First-principles data

## tetragonal intermetallic TaNb2Ir in P42/mmc
LDA results
D(E) averaged from about 0.4 eV below to about 0.4 eV above E_F: 0.719 states/eV per atom